HSEsol gives ordered CuGa0.5Al0.5O2(001) in Pnnm, no. 58 (7.3 Å thick film) an electron affinity (EA) of 3.23 eV.
GGA-PBEsol gives Ge4MnTa in C2/m, no. 12 a ΔH_f of -0.13 eV/atom.
SevenNet-0 (machine-learned potential) predicts that CoIr2 in C2/c, no. 15 has a volume per atom of 13.4 Å3/atom.
DFT-LDA predicts that ordered W0.5Mo0.5Si2 in C2/m, no. 12 (remark: without LO-TO splitting) has a highest Γ-point phonon frequency of 441 cm-1.